Computed values

compound	space group	system	method	remark	result	observed
tetragonal SrZr2Pt2	I4/mmm, #139	neutral interstitial Sr, 25-atom supercell, elemental reference states	r2SCAN+D3(BJ)+SOC	doubtful: it includes the strain energy of another functional's geometry	defect formation energy 3.31 eV	-
orthorhombic cobalt phosphosulfide	Pmn2_1, #31	(010)-oriented surface, 4.4 Å thick	HISS	-	theoretical energy gap 0.59 eV	bulk CoPS (pyrite-type derivative, tetragonal): band gap = 0.4 eV (298 K)
monoclinic Hf2VPtSe6Te2	Pm, #6	-	optB88-vdW	-	magnetization M 0.11 μB/atom	-
BaBi3	Pm-3m	(311) surface, 9.1 Å film	HSE12s	doubtful: it includes the strain energy of another functional's geometry	E_surf 0.27 J/m^2	-